Simulation summary

| crystal | case | method | near-Fermi-level density of states (DOS, window half-width ≈ 0.2 eV) [states/eV per atom] |
|---|---|---|---|
| Zn₃AuCa | thin film exposing the (100) face, about 8 Å thick, with Cu for the outermost Au | DFT-PBEsol | 0.522 |